DFT results

Within MACE-MPA-0 (machine-learned potential), Zr3Mn3Sn2 (P-6m2) is found to have a K0 of 65 GPa.
GaAlPSb (Pmm2) was studied in GGA-PBE, where its K0 equals 60 GPa.